{"formula": "PtAl₃", "sg": "P6₃/mmc", "xc": "rSCAN", "remark": "doubtful", "electronic density of states near the Fermi level (within about 0.2 eV) [states/eV per atom]": 0.383}
{"formula": "Sr₄AgCu₃", "sg": "Pmm2", "case": "-1% axial strain in the [100] direction", "xc": "BEEF-vdW", "electronic density of states near the Fermi level (within about 0.2 eV) [states/eV per atom]": 0.574}